First-principles data

rock-salt NTi, substitutional fluorine impurity at the nitrogen site, 1/16 substitution / DFT (PBE) / near-Fermi-level density of states (DOS, window half-width ≈ 0.4 eV): 0.400 states/eV per atom
CdO6Sn5 (space group Pmm2, #25) / rVV10 / near-Fermi-level density of states (DOS, window half-width ≈ 0.4 eV): 0.124 states/eV per atom
CNbTa (space group Cm, #8), substitutional phosphorus impurity at the carbon site (site 2 of 2), 11.1% P doping / r2SCAN meta-GGA / near-Fermi-level density of states (DOS, window half-width ≈ 0.4 eV): 0.377 states/eV per atom
CNb2Sn MAX phase (space group P6_3/mmc, #194), substitutional phosphorus impurity at the carbon site, 1/8 substitution / BLYP / near-Fermi-level density of states (DOS, window half-width ≈ 0.4 eV): 0.517 states/eV per atom
MoN2W (space group P6_3/mmc, #194), at a (0001) biaxial strain of +0.75%, indices referred to the ordered structure's axes / DFT (PBE) / near-Fermi-level density of states (DOS, window half-width ≈ 0.4 eV): 0.426 states/eV per atom
Zr3Ru3V2Si (space group P-6) / r2SCAN meta-GGA / near-Fermi-level density of states (DOS, window half-width ≈ 0.4 eV): 0.839 states/eV per atom
Pt2SSe2Te (space group P3m1, #156), substitutional phosphorus impurity at the sulfur site, 1/4 substitution / PBE+D3(BJ) / near-Fermi-level density of states (DOS, window half-width ≈ 0.4 eV): 0.278 states/eV per atom
HfZrTi2N2 (space group Cmmm), neutral Hf vacancy, 24-atom cell / DFT (PBEsol) / near-Fermi-level density of states (DOS, window half-width ≈ 0.4 eV): 0.608 states/eV per atom
O6ReW (space group P4/mmm, #123) / r2SCAN meta-GGA (remark: doubtful) / near-Fermi-level density of states (DOS, window half-width ≈ 0.4 eV): 0.174 states/eV per atom
RuAl2 (space group P4/mmm), neutral Ru interstitial, 24-atom cell / DFT (PBEsol) / near-Fermi-level density of states (DOS, window half-width ≈ 0.4 eV): 0.406 states/eV per atom
Fe2O6Te (space group P4_2/mnm, #136), substitutional niobium impurity at the tellurium site, 1/4 substitution / PBE+U (remark: not the ground state) / near-Fermi-level density of states (DOS, window half-width ≈ 0.4 eV): 0.160 states/eV per atom / spin polarisation in the vicinity of the Fermi level: 66.46 % / total spin magnetic moment of the cell: 38.99 Bohr magnetons / maximum site-projected spin moment: 4.148 Bohr magnetons
CaF2-type CoSi2, substitutional gallium impurity at the silicon site, 1/16 substitution / DFT (PBEsol) / near-Fermi-level density of states (DOS, window half-width ≈ 0.4 eV): 0.396 states/eV per atom